First-principles data

formula	case	method	remark	Co 2p3/2 core-level binding energy (CLBE, Fermi-level reference, aligned to one measured peak) [eV]
Co(0001) (clean surface)	surface Co atom (bonded to 9 Co, and to N of the adsorbate; 0.1 Å above the adsorbate-free surface's top heavy atom) beside the adsorbed product of the step NH3 → NH2* + H* (NH3 dissociates at a bond to H), surface coverage 1.19 nm⁻²	PBEsol ΔSCF on r²SCAN+rVV10 geometries	its calibration, in a metal, may not carry over; the product may have lower forms; about the mean of a spin-split line	778.33